DFT results

r2SCAN's bands fitted to HSE06's (with spin-orbit coupling) predicts that Ag2HgGeS4 in Pc has a HSE06+SOC band gap of the bands used of 1.54 eV.
r2SCAN gives Ag2MgGeO4 in I-4 a V/N of 13.7 Å³ per atom.
r2SCAN gives the (0001) ScAuGe surface in P6_3mc an E_surf of 1.31 J/m2.
r2SCAN+rVV10 gives Hf2NiAs in P2_1/m an E_form of -0.88 eV atom⁻¹.
r2SCAN+rVV10 predicts that the (33-1) RbHoBr4 surface in C2/c has an E_surf of 0.18 J/m2.
MPB, on r2SCAN with the gap of HSE06 predicts that La3GaO6 in Cmc2_1 has a smallest distance between the centers of two waveguides for 532 nm light of 1008 nm.
r2SCAN predicts that Zr4CuO2 in Cmcm has a V/N of 15.2 Å³ per atom.
r2SCAN with the coupling to phonons predicts that B2 CuZn has an electronic heat capacity coefficient γ_el (r2SCAN functional) of 1.44 mJ/(mol K²).
r2SCAN predicts that Nb3Te in Pm-3n has a Fermi velocity (RMS average) of 5.39 10⁵ m/s, a ħω_p,a of 4.61 eV, a plasma energy along the b direction of 4.61 eV and a c-axis plasma energy ħω_p of 4.61 eV.
r2SCAN predicts that La3ZnSi3 in Imm2 has a net spin moment of 0.00 μB/atom.
r2SCAN+rVV10 gives Bi3AsTe6 in R3m a density of 7.33 g/cm3, an energy relative to competing phases of 21 meV/atom and a cohesive energy per atom of 2.75 eV atom⁻¹.
Boltzmann equation in PET-OMat, on a structure that the potential relaxed and DFT didn't gives CuCr2O4 in I4_1/amd (temperature: 300, grain: 20) (remark: without scattering by spins) a phonon thermal conductivity along the c axis at 300 K from the BTE with an ML potential of 11.83 W m⁻¹ K⁻¹ and an average lattice thermal conductivity at 300 K for a grain size of 20 nm (BTE, machine-learning potential) of 4.75 W m⁻¹ K⁻¹.